DFT results

free-standing Hf0.5Zr0.5O2 slab (parent phase: antipolar orthorhombic Pbca, orientation: (001), cation layers: 6), indexed on a 10.0 × 5.2 × 5.1 Å cell, Hf and Zr in alternate planes, bare, doped with 1 Sr for Hf and 1 O vacancy per 53 Å² cell, dopants in the outermost cation layer by PBEsol on r2SCAN+rVV10 geometries (remark: not checked against measurements) => solution energy (taking up rock-salt SrO and giving off monoclinic HfO2) -1.218 eV per Sr, change on doping in the vacuum-level step (face near the dopants minus far face) -0.67 eV
a free-standing (-111) film of 6 cation layers cut from monoclinic (P21/c) ZrO2, with 2 H2O taken up on each face, doped with 1 Sr for Zr and 1 O vacancy per 44 Å² cell, dopants in the outermost cation layer by r2SCAN+rVV10 (remark: not checked against measurements; includes a lasting rearrangement of the host) => solution energy (taking up rock-salt SrO and giving off monoclinic ZrO2) -0.637 eV per Sr